Calculated properties

When La_Sr in orthorhombic antiperovskite Sr3SiO (Wyckoff 4c, x = 0.01, y = 0.25, z = 0.06) is calculated with HSE06, the charge-state transition level (+/0) referenced to the VBM is 0.70 eV and the charge-state transition level (+/0) under the CBM is 0.00 eV.

When a nearest-neighbor F_i–Nb_Hf pair in monoclinic HfO2 is calculated with HSE06 (remark: Nb_Hf–F_i can rearrange into a lower defect), the charge-state transition level (+/0) referenced to the VBM is 1.01 eV, the charge-state transition level (+/0) under the CBM is 4.68 eV, the charge-state transition level (0/−) referenced to the VBM is 3.95 eV, the charge-state transition level (0/−) under the CBM is 1.74 eV, the charge-state transition level (−/2−) referenced to the VBM is 4.66 eV and the charge-state transition level (−/2−) under the CBM is 1.03 eV.